reaction Rh(C2H4)2(acac)* + O* → Rh(C2H4)2* + CH3C(O)2CHC(CH3)O* on Rh(211), acac: acetylacetonate / r2SCAN+rVV10//rev-vdW-DF2 (remark: this method puts whole depositions too far uphill; a pose with a barely broken bond is lower; the slab's lower magnetic state isn't used) / reaction energy (each species adsorbed separately) -0.82 eV